the reaction Ru(EtCp)(dmpd)* → Ru(CH3C(CH)CHC(CH2)CH3)(EtCp)* + H* on Ru(10-15) (dmpd: 2,4-dimethylpentadienyl) was studied in rev-vdW-DF2 (remark: this method missed its lab check), where its E_TS − E_IS, with the adsorbed reactant as initial state equals 0.32 eV and its apparent activation energy relative to the gas-phase reactant equals -3.80 eV. MoO(OH)Br2* dissociation into MoOBr2* and OH* on Mo(321) was studied in rev-vdW-DF2 (remark: this method missed its lab check; further bonds break past the saddle), where its E_TS − E_IS, with the adsorbed reactant as initial state equals 0.27 eV. Within optB88-vdW//rev-vdW-DF2, *HCHO → *HCO + *H on CH*-precovered Ir(111), 3.9 CH* nm⁻² (slab area 1.03 × 10⁻¹⁴ cm² per cell) (remark: the same calculation in rev-vdW-DF2 missed its lab check on clean surfaces' barriers; the saddle is mainly another motion than the bond's breaking) is found to have an E_TS − E_IS, with the adsorbed reactant as initial state of 0.17 eV and a reverse barrier referenced to the products adsorbed separately of 0.71 eV.